Computed values

formula, case, functional, remark, result
N on O's site in amorphous InGaZnO4 of low density (5.53 g/cm³), "at an O site originally bonded to Zn at 2.07 Å, In at 2.09 Å, In at 2.15 Å, Zn at 2.17 Å", HSE06 (relaxed in HSE06), "a learned potential made the glass; not checked against measurements, and a related check on crystals missed; one site in one model", correlation energy U including structural relaxation 0.78 eV
interstitial C near the interfaces of SiO2 on 4H-SiC(0001) and (000-1), "6.1 Å into the 4H-SiC from interface 2, the C face, (000-1), of 4H-SiC against SiO2, bonded to 1 C + 2 Si at charge +2, bonded to 4 Si at charge -2", DFT-r2SCAN, one site in one model; a lower state of another sort isn't counted; the defect moves or rebonds away from this site; the same calculation in HSE06 missed its lab check, effective correlation energy U_eff at charge state 0 1.14 eV; effective correlation energy U_eff at charge state -1 0.03 eV